Calculated properties

Calculations on Al₆Ga₃In₂P₁₂Sc in P1 with GFN1-xTB (tight binding) yield a compression modulus of 72 GPa.
With PET-MAD-S 1.6 (machine-learned potential), we obtain for the ordered AlP₀.₅As₀.₅(112̄0) surface in P3m1 (film 4.0 angstroms in thickness) a surface formation energy of 0.69 J m⁻².
With r²SCAN, we obtain for the ordered TaAs₀.₅P₀.₅(112̄0) surface in P6̄m2 (film 5.0 angstroms in thickness) a surface formation energy of 2.11 J m⁻².
With GGA-PBEsol, we obtain for cubic AlF₃ a calculated electronic band gap of 7.56 eV. Experiment gives AlF3 (R-3c) a band gap of 11.0 eV (approximate value).
Calculations on Hg₇Rb₂ in P3̄m1 with GGA-PBEsol yield a V/N of 29.1 Å³/atom.
Calculations on a neutral Sb vacancy defect (Vac_Sb) (3-fold site) in Bi₂S₃Sb₂Te₃ in Cm (cell size N_atoms = 30) with PBE+D3(BJ) yield a largest displacement of a host atom of 0.826 Å.
With GGA-PBEsol, we obtain for a neutral N vacancy in Ta2NbN3 in P-6 (36-atom cell, from the pure elements) a ΔEf of 3.63 eV.
With DFT-LDA, we obtain for I replacing Se (I_Se) (site 1 of 2) in ordered GaSe₀.₅S₀.₅ in P3m1 (1 in every 8 substituted) (remark: doubtful: the moment doesn't fit the electron count, so bands are partly filled on this k-mesh) a calculated max. energy gap near EF of 0.510 eV and a calculated HOMO-LUMO energy gap ΔEHL of 0.000 eV.